{"formula": "LiTlCuF₆", "sg": "C2/c", "xc": "r2SCAN+U", "2p orbital population per F atom (occupied states)": 5.7, "F 2p-band center vs. VBM (occupied states) [eV]": -2.97}
{"formula": "HfMnRh₂", "sg": "P4/mmm", "xc": "r2SCAN", "5d orbital population per Hf atom (occupied states)": 2.9, "band center ε_5d − E_F of occupied Hf states [eV]": -3.40, "3d orbital population per Mn atom (occupied states)": 5.4, "band center ε_3d − E_F of occupied Mn states [eV]": -3.21, "4d orbital population per Rh atom (occupied states)": 8.4, "band center ε_4d − E_F of occupied Rh states [eV]": -3.05}
{"formula": "K2Hg3IrO6", "sg": "C2/m", "xc": "r2SCAN", "2p orbital population per O atom (occupied states)": 5.0, "band center ε_2p − E_F of occupied O states [eV]": -3.56}
{"formula": "Cr(SO₄)₂Cl", "sg": "C2/m", "xc": "r2SCAN+U+rVV10", "3d orbital population per Cr atom (occupied states)": 4.0, "band center ε_3d − E_F of occupied Cr states [eV]": -3.06, "3p orbital population per S atom (occupied states)": 1.2, "band center ε_3p − E_F of occupied S states [eV]": -6.67, "3p orbital population per Cl atom (occupied states)": 4.9, "band center ε_3p − E_F of occupied Cl states [eV]": -1.08}